Simulation summary

C13H9CuN3O3S2 (P-1, triclinic); hybrid DFT (HSE06); calculated minimum direct band gap: 2.68 eV
Cs3Bi2I3Cl6 (P-3m1, trigonal); r2SCAN+rVV10; occupied I 5p band center relative to the valence band maximum: -1.12 eV; per-atom electron population of the occupied Cl(3p) states: 5.5; occupied Cl 3p band center relative to the valence band maximum: -2.05 eV